Crystal; Space group; System; Theory; Remark; Result
B2 NiMn; -; uniaxial [001] strain of +4.5%; r²SCAN; -; "DOS near EF (about ±0.2 eV) 0.388 states/eV per atom; average Fermi velocity 5.259 10⁵ m/s; electron spin polarization in an energy window around EF -19.93 %; max. atomic spin moment ms 3.832 Bohr magnetons; strain-induced change in total energy 3.027 meV/atom; stress along the uniaxial loading direction (positive for tension) 2.036 GPa"
sodium lithium yttrium phosphide NaLi2YP2; P-3m1; -; PBEsol; -; lowest Γ-point phonon frequency excluding acoustic modes (imaginary reported as negative) 139.9 1/cm
TiNb6In; Pm-3; -; PBEsol; without LO-TO splitting; ω_max(Γ) 249 1/cm
yttrium germanide YGe; P2_1/m; -; SevenNet-0 (machine-learned potential); -; maximum phonon frequency at Γ (simulation cell) 162.2 1/cm
sodium beryllium antimonide NaBeSb; P6_3/mmc; -; r2SCAN+D3(BJ); -; maximum phonon frequency at Γ (simulation cell) 540.4 1/cm
yttrium scandium indium nitride YSc2InN4; Cmmm; -; r²SCAN; doubtful: two programs disagree under PBEsol; mh* (harmonic average over directions) 0.473 m_e
Cd4Zn4S7Se; P3m1; at the lattice parameters of Mg4Zn4S7Se; r²SCAN; -; "mean distance to the closest neighbouring atom 2.360 Å; average Cd-site bond length (4 nearest neighbors) 2.488 Å"
strontium lead tin oxide SrPbSn2O6; R3; -; optB88-vdW; -; volume per atom 15.4 Å^3/atom
SnSiO4; Cmmm; -; HSE06; -; calculated minimum direct band gap 4.107 eV
Hg3Zn5S5Se3; P3m1; (0001) plane strained biaxially by -2.4%; Stillinger-Weber (force field); -; volume per atom 22.1 Å^3/atom
CdAlAsTe; R3m; -; r²SCAN; -; "elastic modulus C13 33.15 GPa; elastic modulus C33 113.6 GPa; elastic modulus C44 21.76 GPa; Poisson's ratio (Hill) 0.296; longitudinal sound velocity vl (polycrystalline) 4.206 km s⁻¹; S-wave velocity of the polycrystalline material 2.263 km s⁻¹"
orthorhombic osmium diboride; -; (001) plane strained biaxially by +1%; PBEsol; -; "DOS near EF (about ±0.2 eV) 0.210 states/eV per atom; free-carrier plasma energy averaged over all directions 4.477 eV; direction-averaged ρλ 15.64 10⁻¹⁶ Ω m²; strain-induced change in total energy 3.850 meV/atom; avg. in-plane stress (+ = tension) 6.611 GPa"
HfS3; P21/m; +3.6% shear strain between [100] and [010]; HSE06+D3; -; lowest Γ-point phonon frequency excluding acoustic modes (imaginary reported as negative) 69.61 1/cm
magnesium molybdenum nickel carbide MgMoNi2C; P4/mmm; at the lattice parameters of MgFeNi2C; PBEsol; -; calculated VBM–CBM gap 0.00 eV
Mg5ZrPd3Zn3; Imm2; -; r²SCAN; -; bulk modulus B0 83 GPa
InAl2BN4; P-42m; at a pressure of 10 GPa; r²SCAN; -; relative volume change -4.164 %